According to transition-state theory on rev-vdW-DF2//r2SCAN+rVV10, the reaction O-H* + Si(nPr)Cl3 → O-Si(nPr)Cl2* + HCl (Si(nPr)Cl3 = trichloro(propyl)silane) on amorphous HfO2 with 6.7 OH per nm² (1.19 nm² cell, gas at 10 Pa) (remark: this method missed its lab check on sticking probabilities; a higher saddle may lie on the way; includes a rearrangement of the surface; one patch of a glass that a learned potential made; other bonds change too; the saddle may be that of another motion) has a log10 of the net turnover frequency in s⁻¹ at 150 °C, neglecting competing reactions of 1.3, a log10 of the net turnover frequency in s⁻¹ at 250 °C, neglecting competing reactions of 0.7, a log10 of the net turnover frequency in s⁻¹ at 350 °C, neglecting competing reactions of 0.3 and a log10 of the net turnover frequency in s⁻¹ at 450 °C, neglecting competing reactions of 0.1.

According to transition-state theory on r2SCAN+rVV10, the reaction HfI4 → HfI3* + I* at a full inhibitor layer of acetic acid (bound by AcOH → C2H3O2* + ½ H2; 6.7 per nm²), less one molecule per cell, on clean Cu(111) (10 Pa gas pressure, 1.48 nm² cell) (remark: not checked against measurements; from a constrained structure, not a true saddle; the inhibitors move aside, over an unknown barrier; the top may be a constrained point on the way into the layer; with estimated vibrations) has a log10 of the net turnover frequency in s⁻¹ at 150 °C, neglecting competing reactions of 0.1, a log10 of the net turnover frequency in s⁻¹ at 250 °C, neglecting competing reactions of -0.1 and a log10 of the net turnover frequency in s⁻¹ at 350 °C, neglecting competing reactions of -0.3.

According to transition-state theory on rev-vdW-DF2//r2SCAN+rVV10, the reaction Ru(EtCp)2 → C14H17Ru* + H* (by C-H scission, on the surface's metal atoms; Ru(EtCp)2 = bis(ethylcyclopentadienyl)ruthenium) at a full inhibitor layer of (dimethylamino)dimethyl(octyl)silane (bound by SiMe2(nOct)(NMe2) → SiC12H28N* + ½ H2; 1.1 per nm²), less one molecule per cell, on pristine TiN(100) (10 Pa gas pressure, 1.78 nm² cell) (remark: not checked against measurements; assumes that the H is carried off; its electronic state is in doubt; with estimated vibrations) has a log10 of the net turnover frequency in s⁻¹ at 150 °C, neglecting competing reactions of -5.6, a log10 of the net turnover frequency in s⁻¹ at 250 °C, neglecting competing reactions of -4.8 and a log10 of the net turnover frequency in s⁻¹ at 350 °C, neglecting competing reactions of -4.1.